Q: What does r2SCAN give for NiRu2Si (No. 123)?
A: The quadrupole coupling size (Ni) is 0.674 MHz, the highest NQR line (Ni) is 0.337 MHz, the field gradient Vzz (Si) is 1.59 ×10²¹ V/m² and the field gradient's asymmetry (Si) is 0.00.

Q: What does r²SCAN+rVV10 shifted to the HSE06 gap give for CeCsGeS4 (No. 11)?
A: The onset of direct absorption at 1 per μm is 3.44 eV, the calculated onset above band gap is 0.18 eV, the onset of direct absorption at 10 per μm is 5.55 eV, the direct absorption at 589 nm is 0.00 per μm and the efficiency of an ideal solar cell 0.5 μm thick by direct absorption is 0.5 %.

Q: What does r2SCAN give for SrAgRu2O8 (C2/m)?
A: The plasma frequency is 0.79 eV, the rms Fermi velocity is 0.92 ×10⁵ m/s, the resistivity times mean free path is 80.4 ×10⁻¹⁶ Ω m², the lowest plasma frequency is 0.54 eV, the highest plasma frequency is 1.08 eV and the resistivity times mean free path along best axis is 45.9 ×10⁻¹⁶ Ω m².

Task: estimate the r2SCAN result for FeCo4Pt5 (Pmmm).
Answer: mean Bader charge (Fe) 0.83 e, mean Bader charge (Co) 0.57 e and mean Bader charge (Pt) -0.62 e

Q: What does r2SCAN give for Co2CsS2 (No. 139)?
A: The unscreened plasma energy of free electrons is 1.92 eV, the least unscreened plasma energy over polarisations is 0.26 eV, the lowest plasmon is 12.97 eV, the interband onset is 0.62 eV, the sunlight absorbed by an opaque piece is 74 % and the daylight through a 10 nm film is 54 %.

Q: What does r2SCAN give for Au2Ag3Mg (No. 65)?
A: The colour CIELAB (L*) is 92, the colour CIELAB (a*) is 3, the colour CIELAB (b*) is 8 and the colour CIELAB (C*) is 8.

Task: estimate the r2SCAN result for Ti4C3N (No. 221).
Answer: reflectance (450 nm) 46 %, reflectance (550 nm) 40 %, reflectance (633 nm) 39 % and reflectance (650 nm) 39 %

Q: What does r²SCAN+U give for CaVP2O7 (P21/c)?
A: The electron density of states mass is 0.52 m_e, the effective density of conduction states at 300 K is 9.5e+18 per cm³, the distance to the next conduction band of its spin is 0.39 eV, the hole density of states mass is 28 m_e, the effective density of valence states at 300 K is 3.7e+21 per cm³ and the distance to the next valence band of its spin is 0.00 eV.

Task: estimate the r2SCAN result for Ba4Pd3Si (Pmm2).
Answer: states at the Fermi level per eV per atom of its element (Ba 5d) 0.40, states at the Fermi level per eV per atom of its element (Pd 4d) 0.18 and states at the Fermi level per eV per atom of its element (Si 3p) 1.05

Q: What does r²SCAN+rVV10 give for Sn2SrS3 (No. 14)?
A: The field gradient Vzz (Sr) is 2.17 ×10²¹ V/m², the field gradient's asymmetry (Sr) is 0.60, the quadrupole coupling size (Sr) is 16.0 MHz and the highest NQR line (Sr) is 2.59 MHz.

Q: What does r2SCAN give for BaPt3AuGa (P-6m2)?
A: The mean Bader basin volume (Ba) is 23.7 Å³, the mean Bader basin volume (Pt) is 21.3 Å³, the mean Bader basin volume (Au) is 18.9 Å³ and the mean Bader basin volume (Ga) is 13.1 Å³.

Task: estimate the r2SCAN result for CuNi4S8 (F-43m).
Answer: mean Bader basin volume (Cu) 13.4 Å³, mean Bader basin volume (Ni) 9.1 Å³ and mean Bader basin volume (S) 20.3 Å³

Q: What does r2SCAN give for TaZrSi (No. 62)?
A: The nearest neighbours (Ta–Si) is 2.60 Å and the nearest neighbours (Zr–Si) is 2.77 Å.

Q: What does r2SCAN give for D019 YAl3 (P63/mmc)?
A: The reflectance (450 nm) is 63 %, the reflectance (550 nm) is 60 %, the reflectance (633 nm) is 57 % and the reflectance (650 nm) is 57 %.

Q: What does r²SCAN+rVV10 give for C9H16Cl2NO8Pr (No. 2) (remark: 4f levels left out)?
A: The gap slope with pressure is 35.5 meV/GPa, the calculated gap slope with log volume is -0.78 eV, the calculated least direct gap slope with log volume is -0.68 eV and the hydrostatic bulk modulus is 21.9 GPa.

Task: estimate the r2SCAN result for MnAg2GeS4 (No. 33).
Answer: electron effective mass 0.31 electron masses